First-principles data

C8H4N2S2 (space group P21/c) (P = 1.5 GPa) was studied in M08-SO, where its calculated band gap equals 6.2 eV.